First-principles data

Formula	Symmetry	Case	Method	Remark	Result
Rh	Fm-3m	Mn-O pair (Mn on Rh's site and interstitial O), 108-site supercell, 3.18 Å apart, sharing 2 host neighbours, O beside 4 Rh	RPBE on rescaled r2SCAN geometries	not checked against measurements	Eb (positive if bound) -0.005 eV
Ir	Fm-3m	Cl-O pair (Cl off-centre on a vacant Ir site and O off-centre on a vacant Ir site), 108-site supercell, 2.69 Å apart, on lattice sites 2.72 Å apart, sharing no host neighbours, Cl beside 4 Ir, O beside 3 Ir	RPBE on rescaled r2SCAN geometries	the same calculation in r2SCAN missed its lab check on indium's pairs in Cu and Ag; may include binding to the vacancies beside the guests; the interaction reaches far, so further shells and periodic images may matter	Eb (positive if bound) 1.717 eV
single Cd atom on S-deficient freestanding monolayer 1T-ZrS₂, with a closest pair of S atoms removed from the top and bottom surfaces	-	-	rev-vdW-DF2 on r2SCAN+rVV10 geometries	the same calculation in r2SCAN+rVV10 missed its lab check; the empty opening is metastable	E_ads at the most favorable site, referenced to the isolated atom, positive for binding 0.95 eV; transition-state energy for penetration relative to the free atom 0.60 eV; ΔE_min (ref. adatom on pristine sheet) -0.76 eV; energy change from an adatom on the pristine sheet to the transition state for crossing the sheet 0.79 eV
one Ga atom on free-standing pristine monolayer 1T-SnS2	-	-	rev-vdW-DF2 on r2SCAN+rVV10 geometries	the same calculation in r2SCAN+rVV10 missed its lab check; a lower state that displaces an atom of the sheet isn't counted	E_ads at the most favorable site, referenced to the isolated atom, positive for binding 2.41 eV
Nb	Im3̄m	H_i-N_i defect pair, supercell with 108 lattice sites	PBEsol on rescaled r2SCAN geometries	not checked against measurements; the interaction reaches far, so further shells and periodic images may matter	binding energy of the lowest-energy configuration found (positive = attractive) 0.083 eV
CuAl₂	I4/mcm	Mn_Cu-O_i pair, θ structure, 96-site cell, d = 3.12 Å, 2 host atoms neighbouring both, O with 4 Al neighbours	RPBE on rescaled r2SCAN geometries	not checked against measurements; the functionals find different magnetic states	Eb (positive if bound) -0.053 eV
isolated Re atom on substrate-free 1H-WSe₂ single layer with a same-side Se vacancy pair on nearest-neighbour sites of the upper face	-	-	rev-vdW-DF2 on r2SCAN+rVV10 geometries	the same calculation in r2SCAN+rVV10 missed its lab check	E_ads at the most favorable site, referenced to the isolated atom, positive for binding 5.12 eV; transition-state energy for penetration relative to the free atom -3.74 eV; ΔE_min (ref. adatom on pristine sheet) -4.17 eV; energy change from an adatom on the pristine sheet to the transition state for crossing the sheet -2.79 eV
Cu	Fm-3m	Zn-F pair (Zn on Cu's site and F on Cu's site), 108-site supercell, 3.94 Å apart, on lattice sites 3.57 Å apart, sharing no host neighbours	PBEsol on rescaled r2SCAN geometries	the same calculation in r2SCAN missed its lab check on indium's pairs in Cu and Ag	Eb (positive if bound) 0.006 eV
Al	Fm3̄m	Mn_Al-N_i pair, 108-site supercell, pair separation 4.33 Å, 1 common host neighbor, N coordinated by 4 Al	RPBE on rescaled r2SCAN geometries	not checked against measurements; may not be converged with the k-mesh	Eb (positive if bound) 0.051 eV
Mo	Im3̄m	Ni_Mo-O_i pair, supercell with 108 lattice sites	RPBE on rescaled r2SCAN geometries	not checked against measurements; the interaction reaches far, so further shells and periodic images may matter	binding energy of the lowest-energy configuration found (positive = attractive) 1.009 eV
RuAl	Pm3̄m	interstitial C-C pair, CsCl prototype, 108-site supercell, pair distance 3.06 Å, 2 common host neighbours, both C coordinated by 2 Al and 4 Ru	PBEsol on rescaled r2SCAN geometries	not checked against measurements	Eb (positive if bound) -0.224 eV
single Ta adatom on suspended single-layer 1H-MoS₂ containing one S vacancy in its upper face, at 6% biaxial tension	-	-	RPBE on r2SCAN+rVV10 geometries	the same calculation in r2SCAN+rVV10 missed its lab check	E_ads at the most favorable site, referenced to the isolated atom, positive for binding 6.50 eV; transition-state energy for penetration relative to the free atom -5.15 eV; ΔE_min (ref. adatom on pristine sheet) -1.31 eV; energy change from an adatom on the pristine sheet to the transition state for crossing the sheet 0.04 eV
one Cs atom on free-standing monolayer 1T-TiS2 with two S vacancies, one in each face and as close as they can be	-	-	RPBE on r2SCAN+rVV10 geometries	the same calculation in r2SCAN+rVV10 missed its lab check; the empty opening is metastable	E_ads at the most favorable site, referenced to the isolated atom, positive for binding 2.69 eV; transition-state energy for penetration relative to the free atom 0.67 eV; ΔE_min (ref. adatom on pristine sheet) 0.33 eV; energy change from an adatom on the pristine sheet to the transition state for crossing the sheet 3.69 eV
one C atom on free-standing pristine monolayer 1H-WS2	-	-	HSE06-D3(BJ) on r2SCAN+rVV10 geometries	barely checked against measurements; a lower state that displaces an atom of the sheet isn't counted	adsorption energy E_ads at the most favourable site (referenced to the free atom, positive means bound) 2.79 eV
single Zr atom on Te-deficient freestanding monolayer 1H-MoTe₂, one Te atom removed from the top surface	-	-	rev-vdW-DF2 on r2SCAN+rVV10 geometries	the same calculation in r2SCAN+rVV10 missed its lab check	E_ads at the most favorable site, referenced to the isolated atom, positive for binding 7.11 eV; transition-state energy for penetration relative to the free atom -2.38 eV; ΔE_min (ref. adatom on pristine sheet) -4.72 eV; energy change from an adatom on the pristine sheet to the transition state for crossing the sheet 0.01 eV